DFT results

Mg2Hf2Pt4Sb3As (C2) by DFT-r2SCAN -> mixing enthalpy with respect to I$\bar{4}$2d MgHfPt$_2$Sb$_2$ and I$\bar{4}$2d MgHfPt$_2$As$_2$ 11.82 meV per atom